Simulation summary

## In₇AlP₈ [F4̄3m], In self-interstitial (Inᵢ)
r2SCAN+rVV10 with HSE06 band edges results
remark: further charges may be stable
unpaired electron number in the q = +3 state: 0.00
unpaired electron number in the q = +2 state: 1
unpaired electron number in the q = +1 state: 0.00

## CaGdCuSe₂S [Cmcm]
r2SCAN+SOC results
magnetic anisotropy constant K: 0.018 MJ/m³
E_MAE: 0.015 meV per magnetic atom

## CoRhAs [P4/nmm]
r2SCAN+SOC results
m_orb(Co) for M ∥ [0 1 0.07]: 0.039 μB
m_orb(Rh) for M ∥ [0 1 0.07]: 0.010 μB
m_orb(Rh) for M ∥ [0 −0.18 1]: 0.011 μB

## Mg₂AgAu [P4/mmm], 197Au Mössbauer parameters
r²SCAN results
electric quadrupole splitting at the gold nucleus: -0.28 mm/s
Au-site Vzz: -2.66 ×10²¹ V/m²
electric field gradient asymmetry η at the gold nucleus: 0.00

## Bi3SbTe6 [R-3m]
r2SCAN+SOC results
remark: The undoped crystal's own electrons and holes change the coefficient by 10 μV/K or more up to 10¹⁹ per cm³ at 300 K, up to 10²⁰ at 600 K and up to 10²⁰ at 900 K, and the second set's often at heavier doping and lower temperature too. Those values hang on the gap, and on giving electrons and holes the same relaxation time. r2SCAN usually makes a gap too narrow. HSE06 gives these bands a gap of 0.12 eV
undoped Seebeck coefficient at 300 K in the density-of-states scattering model: -35 μV K⁻¹

## WO₃ [P4̄2₁m], Ta replacing W (Ta_W), growth conditions giving the lowest defect formation energy
r2SCAN with HSE06 band edges results
remark: The perfect crystal gains by a distortion that a defect or a carrier set off in another calculation, so it is probably unstable at 0 K, and these numbers are for the undistorted form
formation energy with the Fermi level at midgap: 1.14 eV

## AgAuBi₆ [R3̄], 197Au Mössbauer parameters
r2SCAN+rVV10 results
electric quadrupole splitting at the gold nucleus: 1.25 mm/s
Au-site Vzz: 11.8 ×10²¹ V/m²
electric field gradient asymmetry η at the gold nucleus: 0.00

## CdZn₄Te₄Se [Imm2], Zn vacancy defect (Vac_Zn), Wyckoff position 4d (0, 0.4, 0.03)
HSE06 results
remark: further charges may be stable
(0/+2) CTL above the VBM: 0.00 eV
(0/+2) CTL below the CBM: 2.03 eV
(-1/0) CTL above the VBM: 0.33 eV
(-1/0) CTL below the CBM: 1.70 eV